DFT results

MACE-MPA-0 (machine-learned potential) gives YSeS [Cm] (remark: without LO-TO splitting) a highest phonon wavenumber at q = 0 (without LO–TO splitting) of 361 1/cm.